formula	space group	case	functional	remark	result
LiNbO3-type LiTaO₃	-	point defect Feᵢ	DFT-r2SCAN	a lower state may be missing; the guest may have taken a host atom's site	unpaired electrons (charge +5) 3; unpaired electrons (charge +3) 5; unpaired electrons (charge +2) 4; unpaired electrons (charge +1) 3; local moment on the Fe atom (charge +5, in its PAW sphere) 2.49 μB; local moment on the Fe atom (charge +3, in its PAW sphere) 4.10 μB
ScAl7N8	Cm	K on Al's site, an ordered alloy, on the 2a site with 4 N neighbours at a mean 1.91 Å	DFT-r2SCAN	a lower state may be missing	unpaired electrons (charge -1) 1; unpaired electrons (charge -2) 0.0
InAl₃P₄	P-43m, no. 215	point defect Sr_In, chemically ordered alloy	DFT-r2SCAN	-	unpaired electrons (charge +2) 1; unpaired electrons (charge 0) 1; unpaired electrons (charge -1) 0.0; local moment on the Sr atom (charge +2, in its PAW sphere) 0.05 μB
HfZrO₄	P2₁, no. 4	point defect Sc_Zr, chemically ordered alloy	DFT-r2SCAN	-	unpaired electrons (charge +1) 0.0; unpaired electrons (charge 0) 1; unpaired electrons (charge -1) 0.0
diamond-cubic Ge	-	point defect I_Ge	DFT-r2SCAN	-	unpaired electrons (charge -1) 0.0
zincblende GeSi	-	vanadium incorporated on the silicon sublattice	DFT-r2SCAN	-	unpaired electrons (charge -1) 2; local moment on the V atom (charge -1, in its PAW sphere) 1.96 μB
wurtzite CdSe	P63mc	interstitial Fe	r2SCAN+rVV10	a lower state may be missing	unpaired electrons (charge +2) 4; unpaired electrons (charge +1) 3; local moment on the Fe atom (charge +2, in its PAW sphere) 3.36 μB; local moment on the Fe atom (charge +1, in its PAW sphere) 2.88 μB
bixbyite Dy₂O₃	-	point defect Fᵢ	DFT-r2SCAN	a lower state may be missing	unpaired electrons (charge +1) 0.0